First-principles data

bare Si0.5Ge0.5(100) slab with surface dimers buckled in a p(2 × 2) pattern, F atom (in FN; bonded to N) of reacted NF3 (split into FN (on Ge and Si), F (on Si) and F (on Ge)), adsorbed at a surface density of 0.82 × 10¹⁴ per cm² / HSE06 ΔSCF on r2SCAN+rVV10 geometries (remark: one random arrangement of the alloy; other products may be lower; less sure, as electrons probably drifted into a level that the hole pulls down) / F 1s BE (vs. E_vac of the adsorbate-free surface, one-point calibration to experiment): 689.50 eV
Al2SiO5 on GaN(0001), added F atom (bonded to 1 Ga at 1.84 Å and 1 Al at 2.10 Å with an angle of 149°; 0.7 Å into the amorphous Al2SiO5 from the interface at the Ga face (0001) of GaN) at a Ga dangling bond (backed by three N) with added F (charge 0; 0.2 Å into the GaN from the interface at the Ga face (0001) of GaN) in a stack / r2SCAN ΔSCF on HSE06 geometries (remark: atoms' shifts narrowly missed their lab check; one small model of the interface) / F 1s BE referenced to the GaN VBM (calibrated to a single experimental peak): 683.25 eV
fluorinated (-111) face of monoclinic-phase HfO2 carrying 18.3 fluorine atoms per square nanometer, surface F atom (bonded to Hf; 0.4 Å below the adsorbate-free surface's top heavy atom; one of 2 alike) beside intact adsorbed benzotriazole, adsorbed at a surface density of 0.76 × 10¹⁴ per cm² / HSE06 ΔSCF on r2SCAN+rVV10 geometries (remark: its lab check passed, but had no case like this; the surface is metastable, as it has a lower form; a bond of the surface opens) / F 1s BE (vs. E_vac of the adsorbate-free surface, one-point calibration to experiment): 691.08 eV
SiO2 on strain-free, (001)-oriented Si0.25Ge0.75, added F atom (bonded to 1 Ge at 1.75 Å; 1.0 Å into the amorphous SiO2 from the interface) at a Ge dangling bond (backed by two Ge and one Si) with added F (charge 0; 0.2 Å into the amorphous SiO2 from the interface) in a stack / PBEsol ΔSCF on HSE06 geometries (remark: atoms' shifts narrowly missed their lab check; one small model of the interface; the alloy is an ordered stand-in) / F 1s BE referenced to the Si0.25Ge0.75 VBM (calibrated to a single experimental peak): 684.37 eV
pristine MgO(100), F atom (bonded to C, and to Mg of the surface; F-C 1.44 Å, F-surface Mg 2.22 Å; one of 2 alike) of intact adsorbed hexafluorobutadiene, adsorbed at a surface density of 0.71 × 10¹⁴ per cm² / r2SCAN ΔSCF on r2SCAN+rVV10 geometries (remark: its lab check passed, but had no case like this; at best metastable, as a reacted form is lower) / F 1s BE (vs. E_vac of the adsorbate-free surface, one-point calibration to experiment): 691.09 eV
pristine GaAs(110), F atom (bonded to Ga of the surface) of the adsorbed product of the step WF6 → WF5* + F*, adsorbed at a surface density of 0.74 × 10¹⁴ per cm² / PBEsol ΔSCF on r2SCAN+rVV10 geometries (remark: its lab check passed, but had no case like this; the product may have lower forms; less sure, as electrons probably drifted into a level that the hole pulls down) / F 1s BE (vs. E_vac of the adsorbate-free surface, one-point calibration to experiment): 688.18 eV
bare α-Al2O3 (0001) substrate, F atom (in F4W; bonded to W, and to Al of the surface; one of 2 alike) of the adsorbed product of the step WF5* → WF4* + F* (earlier: WF6 dissociates at its bond to F), adsorbed at a surface density of 0.73 × 10¹⁴ per cm² / PBEsol ΔSCF on r2SCAN+rVV10 geometries (remark: its lab check passed, but had no case like this; the product may have lower forms) / F 1s BE (vs. E_vac of the adsorbate-free surface, one-point calibration to experiment): 691.67 eV